Computed values

Compound & Symmetry & System & Theory & Remark & Result \\
\hline
KSm₂AsS₂ & P3̄m1 & - & r2SCAN+rVV10 & 4f moments left out & magnetic moment 0.0 μ_B/atom \\
TaInAl₂ & I4/mmm & - & DFT (r2SCAN) & - & volume per atom 17 Å³/atom \\
CsRb2VSe3S & Cmc21 & - & r2SCAN+rVV10 & - & formation energy per atom -1.3 eV/atom \\
Zn₂NiO₄ & C2/m & - & DFT (r2SCAN) & - & bulk elastic modulus 182 GPa \\
FeCoSi2 & P21 & (100) surface & DFT (r2SCAN) & on (100), next to Co & energy barrier for H₂ dissociation from the molecularly adsorbed state (r²SCAN) 0.15 eV; r2SCAN transition-state energy for H₂ dissociation -0.54 eV; r²SCAN co-adsorption energy of adjacent H₂ fragments -0.61 eV \\
Y7H2O7F5 & R3 & - & an estimate of Ce³⁺'s light (r2SCAN+U ΔSCF and a learned potential's force constants) & - & estimated Ce³⁺ Stokes shift 0.33 eV; estimated spectral width of each of the two luminescence bands of trivalent cerium at 300 K 303 meV \\
As2O5 & P41212 & - & hybrid DFT (HSE06) & - & computed band gap 3.8 eV \\
Bi2CuSbO4(TeO3)2 & P-1 & - & DFT (r2SCAN) & - & volume per atom 15 Å³/atom \\